First-principles data

CsTbCdCl6 (P312) by r2SCAN+rVV10 → formation energy -2.2 eV per atom